We ran r2SCAN meta-GGA on Ta2As4O11 [P-1] and found that its V/N is 14.7 Å³/atom.
We ran r2SCAN meta-GGA on the (133) surface of Ta2Si [Fddd, No. 70] and found that its work function φ is 4.26 eV.
When Ge5Te4Se [I4/mmm, No. 139] is calculated with HSE06+D3, the enthalpy of formation is -0.08 eV per atom.
When the (001) surface of K2NiF4-type Ba2ZrO4 is calculated with band alignment in G0W0 (on r2SCAN's bands), the G0W0 ionization potential is 5.15 eV and the depth of the G0W0 conduction band minimum below the vacuum level at the most stable surface is -0.06 eV.
We ran r2SCAN+rVV10 on MgAuIn [P-62m, No. 189] and found that its enthalpy of formation is -0.40 eV per atom.
When Rb5DyO4 [Pmmn] is calculated with r2SCAN meta-GGA, the ρ_calc is 4.32 g/cm^3 and the E_compound − E_competing phases is 4 meV per atom.
When substitutional Ge on the Se site (Ge_Se) in Mg4CdSe5 [P3m1, No. 156] is calculated with r2SCAN+rVV10, against HSE06's band edges, the donor level below the CBM is 1.59 eV, the acceptor energy level EA measured from the top of the valence band is 1.26 eV, the min(ET − EV, EC − ET) for the deepest defect level is 1.26 eV, the defect PL peak position is 0.00 eV and the defect capture barrier Eb (classical) is 0.00 eV.
We ran r2SCAN meta-GGA on a H interstitial defect (H_i) in tetragonal NiZn and found that its binding energy (BE) of one additional H atom is -0.32 eV, its change in cell volume induced by one extra hydrogen atom is 3.0 Å^3 and its net cell magnetic moment change ΔM for one added H atom is 0.00 Bohr magnetons.